r2SCAN+U predicts that monoclinic Fe₄K₁₄O₁₃ (space group P2₁/c, #14) has a mean Bader charge (K) of 0.81 e, a mean Bader charge (Fe) of 1.68 e and a mean Bader charge (O) of -1.39 e.